| Compound | System | Functional | Remark | Ru 3d5/2 core-electron binding energy (CEBE) from E_F on a scale anchored to one measured line [eV] | XPS chemical shift of Ru 3d5/2 from the substrate component [eV] |
|---|---|---|---|---|---|
| adsorbate-free Ru(0001) | surface Ru atom (bonded to 9 Ru, and to C of the adsorbate; level with the adsorbate-free surface's top heavy atom) beside intact adsorbed benzaldehyde, at a coverage of 0.99/nm² | PBEsol ΔSCF on r²SCAN+rVV10 geometries | its lab check passed, but had no case like this | 279.73 | -0.27 |